First-principles data

With r2SCAN+rVV10 on r2SCAN geometries, we obtain for an extra Co atom in low-density amorphous SiO2 (q = -1, EF = Eg/2 above the VBM, average of the lowest-energy sites of all cells) (remark: not checked against measurements; the glass is a bond-switching model) a solution energy (against bulk Co) of 5.32 eV and a solution energy (against a free Co atom) of 0.43 eV.

With optB86b-vdW on r2SCAN geometries, we obtain for Bi_B in TaB2 in P6/mmm (remark: not checked against measurements) a solution energy (against bulk Bi and bulk B) of 12.82 eV.

Calculations on Cl_i in HfB2 in P6/mmm (minimum-energy configuration, Cl uptake from Cl2 gas) with PBEsol on rescaled r2SCAN geometries (remark: not checked against measurements) yield a solution energy (without zero-point energy) of 11.87 eV and a solution energy (with zero-point energy from r2SCAN) of 11.95 eV.

With RPBE on r2SCAN geometries, we obtain for a Bi dopant on an Al site in Al3Sc in Pm-3m, cubic (chemical potentials bounded by the elemental phases or spontaneous vacancy formation, competing compounds not considered) (remark: not checked against measurements) a solution energy (Al-rich, Bi from bulk Bi) of 1.71 eV and a solution energy (Sc-rich, Bi from bulk Bi) of 1.12 eV.

With RPBE on r2SCAN geometries, we obtain for Li on Ni's site in Ni2Si in Pnma (the lowest of the inequivalent sites) (remark: not checked against measurements) a solution energy (against bulk Li and bulk Ni) of 0.35 eV.

Calculations on Cl bound to the Nb vacancy in NbAl3 in I4/mmm (Cl coordinated by 8 Al, vacancy formation energy included, Cl referenced to Cl2 gas and removed Nb to elemental Nb) with r2SCAN (remark: not checked against measurements) yield a solution energy (without zero-point energy) of 3.25 eV and a solution energy (with zero-point energy) of 3.27 eV.

With r2SCAN, we obtain for Y on Hf's site in HfN in Fm-3m (remark: not checked against measurements) a solution energy (against bulk Y and bulk Hf) of -0.13 eV.

With DD-PBE0 on r2SCAN geometries, we obtain for bismuth interstitial in amorphous La2O3 (q = +2, EF = Eg/2 above the VBM, average of the lowest-energy sites of all cells) (remark: not checked against measurements; a learned potential made the glass; an electronic state is unsure; the glass settled further in some cells; this method may prefer other sites) a solution energy (against a free Bi atom) of -1.93 eV.

Calculations on Br trapped at a vacancy of Si in NiSi in Pnma (Br next to 6 Ni and 2 Si, including the vacancy's formation, Br taken from Br2 gas, removed Si referred to the pure element) with RPBE on rescaled r2SCAN geometries (remark: not checked against measurements) yield a solution energy (without zero-point energy) of 3.31 eV and a solution energy (with zero-point energy from r2SCAN) of 3.33 eV.

Calculations on one He atom in amorphous LaAlO3 (at one cell's lowest site, centred 2.5 Å from the nearest atom of the undisturbed glass, closest contact He to O 2.53 Å) with rev-vdW-DF2 on r2SCAN+rVV10 geometries (remark: not checked against measurements; a learned potential made the glass) yield a solution energy (from the free gas, negative if bound) of 0.27 eV.

Calculations on one Ne atom in vitreous La2Si2O7 (lowest-energy site in one cell, centered 2.55 Å from the nearest atom of the pristine glass, shortest contact Ne–O 2.59 Å) with PBE0-D3(BJ) on r2SCAN+rVV10 geometries (remark: not checked against measurements; a learned potential made the glass) yield a solution energy (from the free gas, negative if bound) of 0.16 eV.

With r2SCAN+rVV10 on rescaled r2SCAN geometries, we obtain for Br bound to the Si vacancy in RhSi in Pnma (Br coordinated by 6 Rh and 4 Si, vacancy formation energy included, Br from HBr releasing H2, removed Si referenced to elemental Si) (remark: not checked against measurements) a solution energy (without zero-point energy) of 3.77 eV and a solution energy (with zero-point energy from r2SCAN) of 3.77 eV.

Calculations on Ir on N's site in VN in P-6m2 (rich limits set by the pure elements or spontaneous vacancies, ignoring other compounds) with r2SCAN (remark: not checked against measurements; may not be converged with the cell's size) yield a solution energy (V-rich, Ir from bulk Ir) of 7.36 eV and a solution energy (N-rich, Ir from bulk Ir) of 10.07 eV.

With PBE0-D3(BJ) on r2SCAN+rVV10 geometries, we obtain for one CO molecule in vitreous As2Se3 (lowest-energy site in one cell, centered 2.67 Å from the nearest atom of the pristine glass, shortest contact C–Se 3.16 Å) (remark: not checked against measurements; a learned potential made the glass) a solution energy (from the free gas, negative if bound) of -0.17 eV.

With optB86b-vdW on r2SCAN geometries, we obtain for Ta_Rh in RhAl in Pm-3m (remark: not checked against measurements) a solution energy (against bulk Ta and bulk Rh) of 3.30 eV.

Calculations on Ti_Au in Au in Fm-3m with r2SCAN (remark: not checked against measurements) yield a solution energy (against bulk Ti) of -1.05 eV.

With RPBE on r2SCAN geometries, we obtain for Be_C in MoC in P-6m2 (chemical potentials bounded by the elemental phases or spontaneous vacancy formation, competing compounds not considered) (remark: not checked against measurements) a solution energy (Mo-rich, Be from bulk Be) of 2.56 eV and a solution energy (C-rich, Be from bulk Be) of 2.93 eV.

With RPBE on r2SCAN geometries, we obtain for yttrium interstitial in amorphous Mo2C (seeded in the largest open-volume sites and relaxed, site-averaged) (remark: not checked against measurements; a learned potential made the glass) a solution energy (against bulk Y) of 0.92 eV.

Calculations on Ge_C in Mo2C in Pbcn (chemical potentials bounded by the elemental phases or spontaneous vacancy formation, competing compounds not considered) with PBEsol on r2SCAN geometries (remark: not checked against measurements) yield a solution energy (Mo-rich, Ge from bulk Ge) of 3.74 eV and a solution energy (C-rich, Ge from bulk Ge) of 4.34 eV.

With r2SCAN+rVV10 on rescaled r2SCAN geometries, we obtain for P_i in OsAl in Pm-3m (P incorporated from PH3 with loss of H2, at its preferred site coordinated to 2 Al and 4 Os) (remark: not checked against measurements) a solution energy (without zero-point energy) of 3.57 eV and a solution energy (with zero-point energy from r2SCAN) of 3.43 eV.

With optB86b-vdW on r2SCAN geometries, we obtain for Rh_C in TiC in Fm-3m (remark: not checked against measurements) a solution energy (against bulk Rh and diamond) of 5.07 eV.

Calculations on Cu on Si's site in Mo3Si in Pm-3n (rich limits set by the pure elements or spontaneous vacancies, ignoring other compounds) with RPBE on r2SCAN geometries (remark: not checked against measurements) yield a solution energy (Mo-rich, Cu from bulk Cu) of 0.20 eV and a solution energy (Si-rich, Cu from bulk Cu) of 1.43 eV.

With RPBE on r2SCAN geometries, we obtain for substitutional vanadium on the scandium site in ScAl in Pm-3m (chemical potentials bounded by the elemental phases or spontaneous vacancy formation, competing compounds not considered) (remark: not checked against measurements) a solution energy (Sc-rich, V from bulk V) of 1.29 eV and a solution energy (Al-rich, V from bulk V) of 0.42 eV.

With r2SCAN+rVV10, we obtain for one Ne atom in vitreous ZnSnO3 (lowest-energy site in one cell, centered 2.44 Å from the nearest atom of the pristine glass, shortest contact Ne–O 2.53 Å) (remark: not checked against measurements; a learned potential made the glass; the energy may include a settling of the glass) a solution energy (from the free gas, negative if bound) of 0.24 eV and a zero-point correction to the solution energy of 0.04 eV.